Within r2SCAN molecular dynamics, one impact of a neutral 5 eV F atom on amorphous SiO2 with 1.4 free OH per nm² (incident along the normal, on a line that passes 0.34 Å from O 0.6 Å below the top and 1.46 Å from Si 1.2 Å below the top, slab at 0 K, depths below the host's highest atom, negative above it) (remark: the total energy wasn't well conserved; one trajectory, not a mean; a learned potential made the glass) is found to have a slab kinetic energy at 1.3 fs of 0.00 eV, a slab kinetic energy at 10 fs of 0.01 eV, a slab kinetic energy at 18.7 fs of 0.10 eV, a slab kinetic energy at 24.5 fs of 1.63 eV, a slab kinetic energy at 41.7 fs of 2.42 eV and a slab kinetic energy at 59.7 fs of 2.24 eV.
One impact of a neutral 25 eV Ar atom on fluorinated monoclinic HfO2(-111) surface with 18.3 F atoms per nm² (incident at 75° from the normal, on a line that passes 0.66 Å from F 1.8 Å above the top and 1.29 Å from F 1.0 Å above the top, slab at 0 K, depths below the host's highest atom, negative above it) was studied in r2SCAN molecular dynamics (remark: one trajectory, not a mean), where its slab kinetic energy at 167.7 fs equals 4.13 eV and its slab kinetic energy at 209.7 fs equals 3.15 eV.
Within r2SCAN molecular dynamics, one impact of a neutral 25 eV Ar atom on dimerized Si(100) (2×1) with a single Br chemisorbed on every dimer atom (incident along the normal, aimed at a point 0.1 Å from the middle of the widest gap between the top atoms, on a line that passes 1.90 Å from Si 1.2 Å below the top and 0.15 Å from Si 2.5 Å below the top, slab at 0 K, depths below the host's highest atom, negative above it) (remark: one trajectory, not a mean) is found to have a slab kinetic energy at 568 fs of 2.52 eV.